DFT results

compound; symmetry; case; theory; remark; result; measured
freestanding (001)-oriented film of TiO2 in the α-PbO2 structure (Pbcn, 6 cation layers thick); -; indexed on a 4.5 × 5.5 × 4.9 Å cell, 2×1 cell, with 3 H2O taken up on each face per 50 Å² cell; LDA on r2SCAN+rVV10 geometries; the same calculation in r2SCAN+rVV10 missed its lab check; "γ_surf (mean of both faces, relative to the crystal and free H2O at 0 K) -0.21 J/m2; ΔE_ads per H2O vs. the bare slab (exothermic if negative) -1.719 eV"; -
a free-standing (001) film of 6 cation layers cut from tetragonal (P42/nmc) HfO2; -; indexed on a 3.6 × 3.6 × 5.2 Å cell, at +3% biaxial strain, bare; r2SCAN on r2SCAN+rVV10 geometries; "not checked against measurements; it may have no barrier to the lower form; only metastable"; "γ_surf (mean of both faces, relative to the equally strained crystal) 1.23 J/m2; relative energy (unstrained monoclinic P21/c bulk taken as zero) 587.8 meV per cation; absolute difference in E_vac between the top and bottom surfaces 0.00 eV"; -
freestanding AlN thin film with (11-20) orientation and 10 cation layers derived from the wurtzite structure (P63mc); -; with 4 H2O taken up on each face per 27 Å² cell; one-shot HSE06 on r2SCAN+rVV10 orbitals and geometries; the same calculation in r2SCAN+rVV10 missed its lab check; γ_surf (mean of both faces, relative to the crystal and free H2O at 0 K) -2.29 J/m2; -
freestanding (010)-oriented antipolar Pbca Hf0.5Zr0.5O2 thin film with a thickness of 6 cation layers; -; indexed on a 10.0 × 5.2 × 5.1 Å cell, Hf and Zr in alternate planes, bare; r2SCAN+rVV10; "not checked against measurements; it may have no barrier to the lower form; only metastable"; "γ_surf (mean of both faces) 2.09 J/m2; energy measured from that of the bulk P21/c monoclinic structure 573.3 meV per cation; energy relative to the most stable structure found for this film 15 meV per cation; absolute difference in E_vac between the top and bottom surfaces 0.90 eV"; -
isolated Al2O3(010) slab of 10 cation layers built from the θ phase (C2/m); -; indexed on a 11.8 × 2.9 × 5.6 Å cell, with 6 H2O taken up on each face per 64 Å² cell; PBEsol on r2SCAN+rVV10 geometries; the same calculation in r2SCAN+rVV10 missed its lab check; "γ_surf (mean of both faces, relative to the crystal and free H2O at 0 K) -0.41 J/m2; ΔE_ads per H2O vs. the bare slab (exothermic if negative) -1.451 eV"; -
Ni(501) surface; Fm-3m; unreconstructed, vicinal to (100); LDA on rescaled PBEsol geometries; not checked against measurements; γ_surf 3.03 J/m2; Ni (fcc, Fm-3m): mean surface energy = 1.8 J/m²
free-standing (110)-cut membrane of rutile-structured GeO2 (P42/mnm) comprising 4 cationic layers; -; 2×1 cell, with 1 × (O replaced by 2 F) on each face per 36 Å² cell; r2SCAN on r2SCAN+rVV10 geometries; not checked against measurements; "γ_surf (mean of both faces, relative to the crystal and free HF and H2O at 0 K) 0.43 J/m2; relative energy with respect to bulk rutile (P42/mnm) and isolated HF and H2O molecules at 0 K 121.1 meV per cation; reaction energy relative to the bare film per O replaced by 2 F, consuming HF and releasing H2O (negative if favorable) -1.617 eV; absolute difference in E_vac between the top and bottom surfaces 0.00 eV"; -
substrate-free ZrO2 film 5 cation layers thick, cut parallel to the (101) plane of the tetragonal P42/nmc crystal; -; indexed on a 3.6 × 3.6 × 5.2 Å cell, with 4 × (O replaced by 2 F) on each face per 45 Å² cell; LDA on r2SCAN+rVV10 geometries; "not checked against measurements; it may have no barrier to the lower form; only metastable"; "γ_surf (mean of both faces, relative to the crystal and free HF and H2O at 0 K) -1.07 J/m2; excess energy over the bulk monoclinic (P21/c) polymorph and free HF and H2O molecules at 0 K -248.2 meV per cation; absolute difference in E_vac between the top and bottom surfaces 0.02 eV"; -